First-principles data

r²SCAN run on Ti3Ir2NiInAl2 (#38) finished: a = 3.045 Å, cell length b = 12.51 Å, unit cell dimension c = 7.230 Å, volumetric mass density = 9.113 g/cc, ⟨dNN⟩ = 2.529 Å, closest atom–atom distance = 2.396 Å
rVV10 run on WVS4 (#164), arsenic-for-sulfur substitution (As_S) (site 1 of 4), 1 out of 24 finished: a = 3.218 Å, unit cell dimension c = 24.50 Å, ⟨d⟩ from the doped site to its 3 NNs = 2.550 Å, volume change per atom = 0.379 %